First-principles data

Within LAK on r2SCAN geometries, β-Ga2O3:Ti (C2/m) with [Ti] = 1.6×10²¹ cm⁻³ (4.17% of the Ga sites) (neutral dopant in a periodic supercell, site coordinated by 6 O, undoped r2SCAN lattice parameters, C_s site symmetry, without SOC) (remark: the same calculation in HSE06 missed its lab check; dopant states pin the Fermi level, so the carrier count is an estimate) is found to have an electron optical effective mass along a from the rigid bands of the pristine host at equal carrier density of 0.293 m0, a b-axis optical mass m*_opt (undoped host, rigid bands, same electron concentration) of 0.297 m0 and an electron optical effective mass perpendicular to both a and b from the rigid bands of the pristine host at equal carrier density of 0.279 m0.

β-Ga2O3 (C2/m) with Cl on 5.56% of the O sites (3.2×10²¹ cm⁻³) (periodic array of neutral dopants, site beside 3 Ga (1 of them tetrahedral), at the undoped r2SCAN lattice, no spin-orbit coupling) was studied in r2SCAN (remark: the same calculation in HSE06 missed its lab check), where its electron optical effective mass along a from the rigid bands of the pristine host at equal carrier density equals 0.625 m0, its b-axis optical mass m*_opt (undoped host, rigid bands, same electron concentration) equals 0.583 m0 and its electron optical effective mass perpendicular to both a and b from the rigid bands of the pristine host at equal carrier density equals 0.574 m0.

Within r2SCAN, β-Ga2O3 (C2/m) with Ce on 2.5% of the Ga sites (9.5×10²⁰ cm⁻³) (periodic array of neutral dopants, site beside 6 O, at the undoped r2SCAN lattice, no spin-orbit coupling) (remark: the same calculation in HSE06 missed its lab check; dopant states pin the Fermi level, so the carrier count is an estimate) is found to have an electron optical effective mass along a from the rigid bands of the pristine host at equal carrier density of 0.345 m0, a b-axis optical mass m*_opt (undoped host, rigid bands, same electron concentration) of 0.342 m0 and an electron optical effective mass perpendicular to both a and b from the rigid bands of the pristine host at equal carrier density of 0.331 m0.